| Crystal | Space group | System | Functional | Result |
|---|---|---|---|---|
| K$_{2}$S$_{3}$ | Cmc2$_{1}$ | electrons | HSE06 + spin-orbit coupling | Seebeck coefficient at 300 K and a carrier concentration of 1e+18 cm⁻³ -488 uV/K; Seebeck coefficient at 300 K and a carrier concentration of 1e+19 cm⁻³ -293 uV/K; Seebeck coefficient at 300 K and a carrier concentration of 1e+20 cm⁻³ -122 uV/K; Seebeck coefficient at 300 K and a carrier concentration of 1e+21 cm⁻³ -27 uV/K |
| YScO$_{3}$ | R$\bar{3}$ | holes | r2SCAN + spin-orbit coupling | Seebeck coefficient at 300 K and a carrier concentration of 1e+18 cm⁻³ 817 uV/K; Seebeck coefficient at 300 K and a carrier concentration of 1e+19 cm⁻³ 618 uV/K; Seebeck coefficient at 300 K and a carrier concentration of 1e+20 cm⁻³ 420 uV/K; Seebeck coefficient at 300 K and a carrier concentration of 1e+21 cm⁻³ 223 uV/K |
| SrSnF$_{4}$ | P4/nmm | holes | HSE06 + spin-orbit coupling | Seebeck coefficient at 300 K and a carrier concentration of 1e+18 cm⁻³ 740 uV/K; Seebeck coefficient at 300 K and a carrier concentration of 1e+19 cm⁻³ 542 uV/K; Seebeck coefficient at 300 K and a carrier concentration of 1e+20 cm⁻³ 344 uV/K; Seebeck coefficient at 300 K and a carrier concentration of 1e+21 cm⁻³ 150 uV/K |
| Bi$_{3}$InSn$_{2}$Se$_{8}$ | C2/m | electrons | HSE06 + spin-orbit coupling | Seebeck coefficient at 300 K and a carrier concentration of 1e+18 cm⁻³ -167 uV/K; Seebeck coefficient at 300 K and a carrier concentration of 1e+19 cm⁻³ -135 uV/K; Seebeck coefficient at 300 K and a carrier concentration of 1e+20 cm⁻³ -25 uV/K |